{"formula": "a (001) superlattice of rutile TiO2 and GeO2", "case": "7 and 1 cation planes in turn, stress-free, space group C2/m", "xc": "r²SCAN+rVV10", "remark": "not checked against measurements", "calculated Eg [eV]": 2.17}
{"formula": "non-crystalline Al2O3 with 7.2 surface OH groups per square nanometer", "case": "trimethylaluminium adsorbed on a full inhibitor layer of bis(dimethylamino)dimethylsilane (bound by SiMe2(NMe2)2 + H* → SiC4H12N* + C2H7N; 1.8 per nm²), 1.11 nm² periodic slab model", "xc": "r²SCAN+rVV10", "remark": "one patch of a glass that a learned potential made; the slab has a lower form", "shortest adsorbate–surface Al–O distance (Al of the adsorbate, O of the surface) [Å]": 1.87, "height of the precursor Al atom above the topmost heavy atom of the undisturbed layer [Å]": -1.1, "net QTAIM (Bader) charge of the adsorbed species [e]": 0.03}
{"formula": "cluster of 6 Rh atoms on freestanding single-layer MoS2 with one S vacancy per 16 top-layer S sites", "case": "lowest-energy 3D or upright configuration", "xc": "r²SCAN+rVV10", "remark": "the program warned about an electronic state", "d_min(Rh-Rh) in the cluster [Å]": 2.43, "d_min(S_surf) [Å]": 2.29, "cluster net charge from Bader analysis [e]": 0.46, "total Hirshfeld spin moment of the cluster [Bohr magnetons]": 5.9, "cluster/support interaction energy with the isolated cluster kept at its adsorbed geometry (positive for attraction) [eV]": 8.06}
{"formula": "polar Pca2₁ phase of Hf0.5Zr0.5O2 with 6.25 cat.% Sc and compensating vacancies on 1.56% of O sites", "case": "(111) film, +1% biaxial strain, Hf15Zr15Sc2O63 SQS cell, homogeneous polarization switching via Pbcm with O crossing the cation planes", "xc": "HSE06 on r²SCAN+rVV10 geometries", "remark": "not checked against measurements", "polarization reversal barrier [meV per formula unit]": 181.8}
{"formula": "unimolecular gas-phase decomposition of IrO(OH) to IrO + OH", "xc": "CCSD(T)//ωB97X-D3(BJ)", "remark": "not checked against measurements; some of this molecule's thresholds have a large triples correction; a ground state's spin is unsure", "BDE at 0 K [eV]": 4.78}
{"formula": "otherwise H-terminated 4H-SiC(0001) with bilayer steps", "case": "reaction SiCl3CH3(g) → SiCl2CH3* + Cl* (dissociative adsorption; SiCl2CH3 goes to the C atom and Cl to the Si atom) at an atom of a step's edge and a top atom bonded to it (bare C and bare Si), 2.62 nm² simulation cell", "xc": "r²SCAN+rVV10", "d(Si-C) of the new bond, product [Å]": 1.97, "d(Cl-Si) of the new bond, product [Å]": 2.07}
{"formula": "hexagonal wurtzite GaN containing scandium on 16.7% of cation sites, arranged as whole columns along [0001]", "case": "variable-cell relaxation to zero stress, Ga40Sc8N48 supercell", "xc": "DFT-HSE06", "remark": "not checked against measurements", "static dielectric constant in the c-plane, strain-clamped": 9.83, "ε∥(0) for E ∥ c at fixed strain": 11.30}
{"formula": "the (112)[1-10] symmetric tilt grain boundary in θ-CuAl2", "xc": "DFT-r2SCAN", "remark": "may include another fault beside the boundary; a lower structure may exist", "minimum Al–Al separation [Å]": 2.61, "shortest Al-Cu contact [Å]": 2.39, "minimum Cu–Cu separation [Å]": 2.39}
{"formula": "a-Al2O3/a-In3GaZn2O8 interface with a nearby oxygen vacancy", "case": "0.4 Å into the amorphous In3GaZn2O8 from interface 1, total charge +1, reaction: H in the O vacancy → the vacancy + H on a nearby anion", "xc": "HSE06 + transition-state theory with a kT/h prefactor", "remark": "one path at one site in one model; not checked against measurements", "base-10 logarithm of the zero-point-corrected forward rate in s⁻¹ at 125 °C": -7.8, "base-10 logarithm of the zero-point-corrected forward rate in s⁻¹ at 400 °C": 0.9, "zero-point-corrected log10 of the reverse reaction rate in s⁻¹ at 125 °C": -5.2, "zero-point-corrected log10 of the reverse reaction rate in s⁻¹ at 400 °C": 2.4}
{"formula": "amorphous InGaZnO4 (cooled at 3 K/ps)", "case": "O atom (neighbours Ga at 1.89 Å (which has 3 O), In at 2.15 Å (6 O), Zn at 2.16 Å (5 O), In at 2.30 Å (6 O); 3.28 Å from the defect) at an O vacancy (charge +1; the missing O was bonded to 1 Ga and 2 Zn; nearest metals Ga at 1.8 Å, Zn at 2.1 Å, Zn at 2.1 Å, Zn at 3.2 Å and Zn at 3.5 Å)", "xc": "LAK on r²SCAN geometries", "remark": "a learned potential made the glass; this form is never the stable one in HSE06", "s contribution to the local spin moment in the PAW sphere [electrons]": 0.004, "spin-up minus spin-down p occupancy of the atom's PAW sphere [electrons]": 0.048}
{"formula": "RuAl(110) (clean surface)", "case": "N atom (in C6H18N3Sn; bonded to 2 C and Sn; one of 2 alike) of reacted Sn(NMe2)4 (split into C6H18N3Sn (on Al and Ru) and C2H6N (on Al and Ru)), adsorbed at a surface density of 1.00 × 10¹⁴ per cm²", "xc": "r²SCAN on r²SCAN+rVV10 geometries", "remark": "other products may be lower", "N Bader charge (ground state) [e]": -1.29, "Bader charge on core-ionised N, counting the hole's positive charge [e]": -1.20, "gain in QTAIM electron population of the adsorbate due to the core hole (exaggerates the charge transfer)": 0.65}
{"formula": "the reaction TaCl5* + AlI3* → AlClI3* + TaCl4* on Al-terminated Al3Ta(110)", "xc": "harmonic transition-state theory on RPBE//rev-vdW-DF2", "remark": "the path may rise further; a much lower path may exist; only an estimate, as no saddle converged; further bonds break past the saddle", "log10 of the forward rate constant in s⁻¹ at 200 °C, per site at unit coverages": -2.6, "log10 of the forward rate constant in s⁻¹ at 300 °C, per site at unit coverages": 0.1, "log10 of the forward rate constant in s⁻¹ at 400 °C, per site at unit coverages": 2.1}
{"formula": "a-In–Ga–Zn–O with cation ratio In:Ga:Zn = 2:2:1", "case": "O atom (bonded to 4 In; 2.60 Å from the defect) at interstitial H (charge -1; as a hydroxyl; nearest metals Ga at 2.3 Å, In at 2.6 Å, In at 2.7 Å, Ga at 2.7 Å and In at 2.9 Å)", "xc": "DFT-r2SCAN", "remark": "such values missed their lab check; a learned potential made the glass; the structure isn't a minimum in HSE06; metals trap two of the electrons, and in HSE06 such forms are almost never as stable as charge +1", "¹⁷O quadrupole coupling C_Q (eQV_zz/h) [MHz]": 1.58, "electric-field-gradient (EFG) asymmetry η": 0.32}
{"formula": "bare, unpassivated NiSi(010) (space group No. 62, Pnma setting, b shortest)", "case": "surface Ni atom (bonded to 4 Si, and to Cl of the adsorbate; 0.3 Å above the adsorbate-free surface's top heavy atom) beside intact adsorbed HfCl4, adsorbed at a surface density of 0.89 × 10¹⁴ per cm²", "xc": "PBEsol ΔSCF on r²SCAN+rVV10 geometries", "remark": "its lab check passed, but had no case like this; the thin slab distorts; the surface is metastable, as it has a lower form", "Ni 2p3/2 BE shift from the substrate signal [eV]": -0.79}
{"formula": "interstitially incorporated Ru in amorphous Al2SiO5", "case": "charge state +2, EF at midgap, averaged over the lowest-energy site of each cell", "xc": "HSE06 on r²SCAN geometries", "remark": "not checked against measurements; a learned potential made the glass", "E_sol vs. isolated Ru atom [eV]": -2.07}
{"formula": "amorphous HfOF2", "case": "reaction Hf* + 4 F* + 2 SiBr4(g) → Hf vacancy + HfF2Br2(g) + 2 SiFBr3(g) at a top Hf atom (originally bonded to 6 F), 1.39 nm² cell", "xc": "HSE06-D3(BJ)//r²SCAN+rVV10", "remark": "r2SCAN+rVV10 missed its lab check on which materials etch; one site of one small amorphous model", "overall reaction energy, normalised to the number of atoms removed [eV]": 1.95}